Simulation summary

single Fe adatom at a type-A step edge (square microfacet) of Ru(0001) by RPBE (remark: the same calculation in r2SCAN+rVV10 missed its lab check on metal adatoms) -> adsorption energy at the step's foot, from the free atom (negative if bound) -4.445 eV